First-principles data

- sapphire (Al2O3), Pt at the Al position, charge -1, spin 1, about C3 symmetry, nucleus: O with 4 Al at 1.85 to 1.99 Å, 4.8 Å from the atom with the most spin, mean of 3 alike: PBEsol on HSE06 geometries isotropic hyperfine interaction with the oxygen-17 nucleus -2.02 MHz, ¹⁷O dipolar hyperfine coupling T (A∥ = a_iso + 2T) -0.58 MHz, oxygen-17 quadrupole coupling constant (QCC) 2.64 MHz, Voronoi spin population of the atom 0.007 electrons
- silicon nitride wet-etch step in which aqueous H3O⁺ breaks the Si-N bond of the model cluster SiF3-N(SiH3)2 by acid hydrolysis, 4 additional explicit H₂O, etchant at 1 mol L⁻¹, associative reaction path: ωB97M-V/SMD//B3LYP-D4 (remark: this method missed its lab check; probably too high, as the hydronium must stay beside the bond) electronic complexation energy (reactant complex minus separated reactants) -24.9 kJ/mol, TS1 electronic energy relative to the free reactants (Si-O bond forms) -17.4 kJ/mol, first-intermediate (adduct) electronic energy relative to the free reactants -35.4 kJ/mol, ΔE(TS2, 2 H transfers) relative to separated reactants -0.3 kJ/mol, electronic energy of the second intermediate (adduct) relative to the isolated reactants -48.5 kJ/mol, electronic energy of the silicon–nitrogen bond cleavage transition state (TS3) referenced to the infinitely separated reactants -37.6 kJ/mol
- 4H-SiC, defect pair of Si on the C site and Si on the C site, 4H polytype, charge +1, spin 1/2, on the hexagonal site of C and the hexagonal site of C, about Cs symmetry, nucleus: Si with 3 C at 1.86 to 1.87 Å and 1 Si at 2.22 Å, 2.22 Å from the atom with the most spin, mean of 2 alike: DD-PBE0 on HSE06 geometries (remark: the isotropic part lacks core polarization) isotropic ²⁹Si hyperfine parameter A_iso -46.3 MHz, ²⁹Si dipolar hyperfine coupling T (A∥ = a_iso + 2T) -15.5 MHz
- surface reaction Hf(NH)F3(ads) → Hf(HF)NF2(ads) on HfN(100) with Hf/N termination: rev-vdW-DF2 (remark: this method puts whole depositions too far uphill) energy of reaction with all species adsorbed separately 2.98 eV